Calculated properties

Crystal & Space group & System & Method & Remark & Substitution energy [eV] \\
\hline
ZrSn3Se8 & P2/m & Bi substituting for Se (site 1 of 3), 1 in 16 & LDA & doubtful: it includes the strain energy of another functional's geometry & 0.77 \\